Calculated properties

- MgScAu2 in P63/mmc, (11-20) surface, 11.3 Å film: HSE workfunction 3.89 eV